First-principles data

Gd3(BO3)S3 (space group P-1); r2SCAN (remark: the magnetic order is undecided); net magnetization: 0.00 μB per atom
GaAl3As4 (space group #215); r2SCAN; atomic volume: 22.9 A^3/atom
beta-VTeO4; r2SCAN+DMFT at 600 K, paramagnetic; largest single-axis instantaneous local moment from dynamical mean-field theory: 1.58 Bohr magnetons; maximum persistent local moment μ_loc (one Cartesian component, paramagnetic DMFT): 1.01 Bohr magnetons; paramagnetic bandgap Eg calculated with DMFT: 1.79 eV
Ag2SeO4 (space group #70), (001) slab; r2SCAN+rVV10; valence band maximum below the vacuum level: 6.63 eV
Tc3Ni (space group #194); r2SCAN; calculated E_gap: 0.00 eV
GaSb, (311) slab; r2SCAN+rVV10; surface energy per unit area: 0.76 J/m²
Mg3MoN4 (space group #31); HSE06, with r2SCAN's spin-orbit correction; calculated band gap Eg in the photovoltaic cell: 4.24 eV
Hf4TiC5 (space group #87); r2SCAN; atomic volume: 12.1 A^3/atom
Ti3SiC2 (space group P63/mmc), (10-10) surface; r2SCAN; E_vac − EF: 4.01 eV [expt.: Ti3SiC2 (P63/mmc): work function 5.07 eV]
BiGeTe3 (space group #148); HSE06; calculated E_gap: 0.83 eV
PbMnO(BO3) (space group #62); r2SCAN+U; net magnetization: 0.57 μB per atom
Sc9Ga3O2 (space group #164); r2SCAN; net magnetization: 0.25 μB per atom
Cd4ZnS5 (space group #82), (310) slab; r2SCAN+rVV10; surface energy per unit area: 0.76 J/m²
C49 TiSi2, (131) slab; r2SCAN; E_vac − EF: 4.49 eV [expt.: TiSi2 (Fddd): work function 3.95 eV]
CaZrGeO5 (space group #2); r2SCAN; compression modulus: 111 GPa
Cu6FeO8 (space group Fm-3m); r2SCAN+U+rVV10; modulus of rigidity (G): 39 GPa; E-modulus: 109 GPa